First-principles data

According to harmonic transition-state theory on r²SCAN+rVV10//rev-vdW-DF2, the reaction TiCpCl3* → Ti(cyclo[CCHCHCHCH])Cl3* + H* on Si-terminated C54-TiSi2(111) (remark: the same calculation in rev-vdW-DF2 missed its lab check on barriers) has a log10 of the forward rate constant in s⁻¹ at 200 °C of 3.4, a log10 of the forward rate constant in s⁻¹ at 300 °C of 5.0, a log10 of the forward rate constant in s⁻¹ at 400 °C of 6.1, a log10 of the reverse rate constant in s⁻¹ at 300 °C, per site at unit coverages of 3.4 and a log10 of the probability of reaction per surface impingement from the gas at 300 °C of -7.3.
At the harmonic transition-state theory on RPBE//rev-vdW-DF2 level, the reaction RhCl(PF3)2* + AlCl3* → Rh(PF3)2* + AlCl4* on Al/Rh-terminated RhAl(110) (remark: only an estimate, as no saddle converged; further bonds break past the saddle) shows a lg(k_f/s⁻¹) at 200 °C, site-normalised, unit coverages of 0.4, a lg(k_f/s⁻¹) at 300 °C, site-normalised, unit coverages of 2.4, a lg(k_f/s⁻¹) at 400 °C, site-normalised, unit coverages of 3.9 and a log10 of the reverse rate constant in s⁻¹ at 300 °C, per site at unit coverages of -2.0.
At the harmonic transition-state theory on optB88-vdW//rev-vdW-DF2 level, MoO(OH)Br₂* → MoO₂Br₂* + H* on the Si-terminated Mo₃Si(110) surface (remark: the same calculation in rev-vdW-DF2 missed its lab check on barriers) shows a log10 of the forward rate constant in s⁻¹ at 200 °C of 1.7, a log10 of the forward rate constant in s⁻¹ at 300 °C of 3.8, a log10 of the forward rate constant in s⁻¹ at 400 °C of 5.2 and a log10 of the reverse rate constant in s⁻¹ at 300 °C, per site at unit coverages of 2.9.
According to harmonic transition-state theory on rev-vdW-DF2, splitting of chemisorbed CNH₂ into adsorbed CNH and a hydrogen adatom on Al-terminated θ-CuAl₂(001) (remark: this method missed its lab check on barriers) has a log10 of the forward rate constant in s⁻¹ at 200 °C of 2.6, a log10 of the forward rate constant in s⁻¹ at 300 °C of 4.4, a log10 of the forward rate constant in s⁻¹ at 400 °C of 5.7 and a log10 of the reverse rate constant in s⁻¹ at 300 °C, per site at unit coverages of 3.6.
According to harmonic transition-state theory on RPBE//rev-vdW-DF2, O–H bond scission in adsorbed OH on Mo(110) with an O precoverage of 10.7 × 10^14 cm⁻² (1.12 nm² cell) (remark: the layer has a lower arrangement that the search missed) has a log10 of the forward rate constant in s⁻¹ at 200 °C of 2.4, a log10 of the forward rate constant in s⁻¹ at 300 °C of 4.3 and a log10 of the forward rate constant in s⁻¹ at 400 °C of 5.6.
At the harmonic transition-state theory on optB88-vdW//rev-vdW-DF2 level, the reaction Me-amd* + HCOOH* → HMe-amd* + HCOO* on Cu(111) (HMe-amd: N,N'-dimethylacetamidine, Me-amd: N,N'-dimethylacetamidinate) (remark: the same calculation in rev-vdW-DF2 missed its lab check on barriers) shows a lg(k_f/s⁻¹) at 200 °C, site-normalised, unit coverages of 12.7, a lg(k_f/s⁻¹) at 300 °C, site-normalised, unit coverages of 12.5, a lg(k_f/s⁻¹) at 400 °C, site-normalised, unit coverages of 12.3 and a log10 of the reverse rate constant in s⁻¹ at 300 °C, per site at unit coverages of 9.3.
At the harmonic transition-state theory on optB88-vdW//rev-vdW-DF2 level, CH₃C(O)₂CHC(CH₃)O* → CH₃C(O)₂CHC(CH₂)O* + H* on Ru(101̄1) (remark: the same calculation in rev-vdW-DF2 missed its lab check on barriers) shows a log10 of the forward rate constant in s⁻¹ at 200 °C of 10.6, a log10 of the forward rate constant in s⁻¹ at 300 °C of 11.0, a log10 of the forward rate constant in s⁻¹ at 400 °C of 11.3 and a log10 of the reverse rate constant in s⁻¹ at 300 °C, per site at unit coverages of 6.3.
At the harmonic transition-state theory on r²SCAN+rVV10//rev-vdW-DF2 level, *Rh(CO) → *Rh + *CO on Rh(111) (remark: the same calculation in rev-vdW-DF2 missed its lab check on barriers; the slab's lower magnetic state isn't used) shows a log10 of the forward rate constant in s⁻¹ at 200 °C of 9.6, a log10 of the forward rate constant in s⁻¹ at 300 °C of 10.2, a log10 of the forward rate constant in s⁻¹ at 400 °C of 10.6 and a log10 of the reverse rate constant in s⁻¹ at 300 °C, per site at unit coverages of 11.7.
At the harmonic transition-state theory on r²SCAN+rVV10//rev-vdW-DF2 level, the reaction MoO* → Mo* + O* on Mo/Si-terminated tetragonal MoSi2(110) (remark: the same calculation in rev-vdW-DF2 missed its lab check on barriers; only an estimate, as no saddle converged) shows a log10 of the forward rate constant in s⁻¹ at 200 °C of 4.1, a log10 of the forward rate constant in s⁻¹ at 300 °C of 5.6, a log10 of the forward rate constant in s⁻¹ at 400 °C of 6.6 and a log10 of the reverse rate constant in s⁻¹ at 300 °C, per site at unit coverages of 7.4.
According to harmonic transition-state theory on RPBE//rev-vdW-DF2, the reaction WF2* + H* → WF* + HF* on Si-terminated tetragonal WSi2(112) (remark: the saddle is only one stage's, and another may be higher; DFT didn't follow the whole path) has a lg(k_f/s⁻¹) at 200 °C, site-normalised, unit coverages of -0.2, a lg(k_f/s⁻¹) at 300 °C, site-normalised, unit coverages of 2.1, a lg(k_f/s⁻¹) at 400 °C, site-normalised, unit coverages of 3.7 and a log10 of the reverse rate constant in s⁻¹ at 300 °C, per site at unit coverages of 6.7.
According to harmonic transition-state theory on optB88-vdW//rev-vdW-DF2, the reaction Mo(N(CH3)2)4(NH2)* → Mo(N(CH3)2)3(NH2)* + N(CH3)2* on Mo/N-terminated β-Mo2N(001) (remark: the same calculation in rev-vdW-DF2 missed its lab check on barriers) has a log10 of the forward rate constant in s⁻¹ at 200 °C of 11.3, a log10 of the forward rate constant in s⁻¹ at 300 °C of 11.5, a log10 of the forward rate constant in s⁻¹ at 400 °C of 11.7 and a log10 of the reverse rate constant in s⁻¹ at 300 °C, per site at unit coverages of 1.4.
According to harmonic transition-state theory on rev-vdW-DF2, the reaction CH3N* → CH3* + N* on N-terminated ε-TaN(10-11) (remark: this method missed its lab check on barriers) has a log10 of the forward rate constant in s⁻¹ at 200 °C of -2.3, a log10 of the forward rate constant in s⁻¹ at 300 °C of 0.4, a log10 of the forward rate constant in s⁻¹ at 400 °C of 2.3 and a log10 of the reverse rate constant in s⁻¹ at 300 °C, per site at unit coverages of -2.9.
At the harmonic transition-state theory on r²SCAN+rVV10//rev-vdW-DF2 level, the reaction Zr(N(CH3)2)2* + H* → Zr(N(CH3)2)* + HN(CH3)2* on Si-terminated ZrSi2(021) (axes c < a < b) (remark: the same calculation in rev-vdW-DF2 missed its lab check on barriers; the saddle is only one stage's, and another may be higher; DFT didn't follow the whole path) shows a lg(k_f/s⁻¹) at 200 °C, site-normalised, unit coverages of 0.8, a lg(k_f/s⁻¹) at 300 °C, site-normalised, unit coverages of 3.0, a lg(k_f/s⁻¹) at 400 °C, site-normalised, unit coverages of 4.6 and a log10 of the reverse rate constant in s⁻¹ at 300 °C, per site at unit coverages of 8.0.
According to harmonic transition-state theory on RPBE//rev-vdW-DF2, the dissociation of adsorbed AlF into adsorbed Al and adsorbed F on Al/Ir-terminated IrAl(110) has a log10 of the forward rate constant in s⁻¹ at 200 °C of -9.5, a log10 of the forward rate constant in s⁻¹ at 300 °C of -5.7, a log10 of the forward rate constant in s⁻¹ at 400 °C of -3.0, a log10 of the reverse rate constant in s⁻¹ at 300 °C, per site at unit coverages of 9.5 and a log10 of the probability of reaction per surface impingement from the gas at 300 °C of 0.0.
According to harmonic transition-state theory on optB88-vdW//rev-vdW-DF2, dissociation of adsorbed CH₂OH into adsorbed CHOH and an adsorbed H atom on Si-terminated MnP-type RhSi(011) (axes b < a < c) (remark: the same calculation in rev-vdW-DF2 missed its lab check on barriers) has a log10 of the forward rate constant in s⁻¹ at 200 °C of 4.6, a log10 of the forward rate constant in s⁻¹ at 300 °C of 6.0, a log10 of the forward rate constant in s⁻¹ at 400 °C of 7.0 and a log10 of the reverse rate constant in s⁻¹ at 300 °C, per site at unit coverages of 9.4.
At the harmonic transition-state theory on optB88-vdW//rev-vdW-DF2 level, COOH* → COH* + O* on Pt(111) (remark: the same calculation in rev-vdW-DF2 missed its lab check on barriers) shows a log10 of the forward rate constant in s⁻¹ at 200 °C of -11.0, a log10 of the forward rate constant in s⁻¹ at 300 °C of -6.8, a log10 of the forward rate constant in s⁻¹ at 400 °C of -3.9 and a log10 of the reverse rate constant in s⁻¹ at 300 °C, per site at unit coverages of -1.5.